First-principles data

Measurements on HfO2 (phase not stated) find an electron affinity of 2.7 eV. Calculations on anatase HfO2(110) (7.1 Å thin film) with DFT-LDA yield an EA of 3.05 eV.
Calculations on the (11-20) surface of NaBiTe2 [R3m] (7.9 Å film) with r²SCAN yield an EA of 3.91 eV.